Calculated properties

| Compound | Space group | Case | Functional | Remark | Result |
|---|---|---|---|---|---|
| triclinic Cl4Sr(100) surface | P-1 | 10.2 Å film | TASK | - | E_vac − E_CBM 4.73 eV |
| Sc2BiSbTe6 | Pm | - | r²SCAN+rVV10 | doubtful: it includes the strain energy of another functional's geometry | formation enthalpy -0.80 eV/atom |
| tetragonal InRh3 | I4/mmm | - | r²SCAN+SOC | - | cell volume per atom 15.1 Å3/atom |
| Pd5Zn | P-62m | (10-10) surface, 8.2 Å film | LDA | - | E_vac − E_F 4.90 eV |
| rhombohedral CdHg3Se2Te2(11-20) surface | R3m | 4.5 Å film | PBEsol | - | calculated band gap E_g 1.37 eV |
| rhombohedral BaMgZn2 | R-3m | Ag incorporated on the Mg sublattice (Ag_{Mg}), 25% Ag | vdW-DF-C09 | - | DOS near E_F (about ±0.4 eV) 0.641 states/eV per atom |
| rhombohedral Ca3FeO6Rh | R-3c | neutral Fe-on-Rh antisite (Fe_{Rh}), 44-atom cell, from the pure elements | PBEsol | - | E_f -1.27 eV |
| triclinic CaNbO4 | P-1 | - | r²SCAN | - | cell volume per atom 14.2 Å3/atom |